formula; space group; system; functional; remark; result
Co2IrAl4; R-3m; -; r²SCAN; -; "Co quadrupolar asymmetry parameter ηQ 0.60; main component Vzz of the EFG tensor at Ir 1.99 ×10²¹ V/m²; Ir quadrupolar asymmetry parameter ηQ 0.06"
Ba3W2O9; R-3m; vacancy on the Ba sublattice, Wyckoff site 6c, atomic coordinates 0, 0, 0.21; HSE; By its imaginary polar vibration the perfect crystal would distort at 0 K, and these numbers are for the undistorted form; "double donor level (+1/+2) above Ev 1.09 eV; double donor level (+1/+2) below Ec 3.04 eV"
NH4CoCl3; P1; -; r2SCAN+U+rVV10; -; formation enthalpy -0.8 eV atom⁻¹
La2MgO4; Cmce; -; GW (G0W0@r2SCAN); -; calculated band gap Eg 5.2 eV
Ba2Ag4Sn3Sb; P-4m2; -; r²SCAN; -; universal anisotropy index A^U 0.14
γ-gallium monoselenide; -; -; r2SCAN+SOC; -; Seebeck coefficient S of the undoped material at 600 K -200 μV/K
amorphous Al0.7Si0.3O0.66N0.66 on GaN; -; -; r²SCAN; a learned potential made the glass; "dielectric layer mass density 2.911 g/cc; high-frequency dielectric constant of the insulator 3.334"
L10 CrPt; P4/mmm; -; r²SCAN; -; "main component Vzz of the EFG tensor at Cr 0.15 ×10²¹ V/m²; Cr quadrupolar coupling constant CQ (absolute value) 0.531 MHz; highest Cr NQR frequency 0.266 MHz; main component Vzz of the EFG tensor at Pt 1.85 ×10²¹ V/m²; Pt quadrupolar asymmetry parameter ηQ 0.00"
Li3PbMnO6; P1; -; HSE; -; "calculated direct gap Eg^dir 1.39 eV; calculated band gap in the presence of spin-orbit coupling 1.37 eV"
Hf3Fe2Ag; P4/mmm; -; r²SCAN; -; "magnon bandwidth W 399 meV; maximum magnon velocity v_max 29 km/s; lowest magnon velocity 22 km/s"
CsVOF3; Pbam; absolute temperature 300 K; r2SCAN+U; -; c-axis lattice thermal conductivity 2.4 W m⁻¹ K⁻¹
GaPO3S; P1; absolute temperature 300 K; r²SCAN; -; "intragrain lattice thermal conductivity along a for a grain size of 100 nm 4.7 W m⁻¹ K⁻¹; b-axis lattice thermal conductivity of a single 100 nm grain 4.9 W m⁻¹ K⁻¹; lattice thermal conductivity κL of an individual 100 nm crystallite along the c axis 6.8 W m⁻¹ K⁻¹"